With r²SCAN+U, we obtain for Sr2MoO4 in Cmce a formation energy of -2.77 eV/atom. Calculations on InSc3S6 in I4_1/amd with r²SCAN yield a density of 3.19 g/cm³, an energy above competing phases of 13 meV/atom and a cohesive energy of 5.03 eV/atom. Calculations on Ru2MgSi in Cmcm with r²SCAN yield a density of 7.46 g/cm³, an energy above competing phases of 21 meV/atom, a cohesive energy of 5.15 eV/atom and a states at Fermi level of 0.38 per eV per atom. Calculations on substitutional Sb on the P site in BeP2 in C2/c with the study of a defect (r²SCAN, against HSE06's band edges) yield a defect's formation energy in mid-gap, under the growth that favours it of 0.63 eV. Calculations on AlCuCr in P4/nmm with r²SCAN yield a root-mean-square Fermi velocity of 2.03 10⁵ m/s, a plasma frequency along a of 2.05 eV, a plasma frequency along b of 2.05 eV and a plasma frequency along c of 2.13 eV. Calculations on the (021) face of Sn2Y in Cmcm with r²SCAN yield a surface energy of 0.89 J/m2. With r²SCAN, we obtain for CoLaSb2 in P4/nmm a magnetic moment of 0.00 μB/atom. Calculations on CuRu3Tb4 in P4/mmm with r²SCAN yield a shear modulus of 47 GPa and a Young's modulus of 124 GPa. With HSE06 with spin-orbit coupling where it matters, at 300 K, we obtain for double perovskite BiYBa2O6 a density-of-states mass of the electrons in HSE06 of 0.90 mₑ. Calculations on Sb4BO16PS2 in Cm (without spin polarization) with vdW-DF-cx yield a computed least direct gap of 2.51 eV. With r²SCAN+rVV10, we obtain for La2MgPdO6 in P21/c a magnetic moment of 0.00 μB/atom. Calculations on AuPO4 in C2/c with r²SCAN yield a density of 5.71 g/cm³, an energy above competing phases of -119 meV/atom and a cohesive energy of 4.43 eV/atom. Calculations on Zr4TlC3 in P63/mmc with r²SCAN yield a formation energy of -0.90 eV/atom. With r²SCAN+rVV10, we obtain for Mo4Y4O11 in Pbam a formation energy of -3.01 eV/atom. With r²SCAN, we obtain for MgSb4O8 in P-1 an electronic permittivity by r2SCAN of 5.45. With G0W0 from r²SCAN (with r²SCAN's spin-orbit coupling added), we obtain for 2H-SnS2 in P-3m1 a computed least direct gap by G0W0 with spin-orbit coupling of 2.85 eV and a computed excess of the least direct gap over the band gap by G0W0 with spin-orbit coupling of 0.55 eV.